First-principles data

tetragonal Ta₂Nb₄Mo₃W₃ (I4/mmm) by PET-OMAD-S (machine-learned potential) => G_Hill 58.47 GPa, modulus of elasticity (Hill average) 160.8 GPa, highest phonon frequency at q = 0 for the cell used in the calculation 239.6 cm⁻¹, E_mix (ref. TaNb₂Mo₃ and TaNb₂W₃, both P4/mmm) 0.568 meV/atom, Voigt-Reuss-Hill Poisson ratio ν_VRH 0.375, longitudinal acoustic velocity (polycrystalline average) 4.696 km s⁻¹
cubic LiYPdPb (F-43m) by PBEsol (remark: doubtful) => conduction-band effective mass 0.57 m0